First-principles data

decomposition of MoO2Cl2* to MoO2Cl* + Cl* over silicon-terminated Mo3Si(110) with preadsorbed iodine (5.9 atoms/nm²), periodic surface cell of 1.35 square nanometres; rev-vdW-DF2 (remark: the barrier may be far too high, as the path may not begin at the reactant's lowest pose; the layer rearranges into a higher form than its reference, and a lower one may exist); length of the breaking Mo-Cl bond in the transition state 3.03 angstrom; imaginary frequency of the transition state (magnitude, rigid slab) 48 cm-1; q_Bader(ads) at the TS -2.34 e; zero-point energy contribution to the forward activation barrier -0.01 eV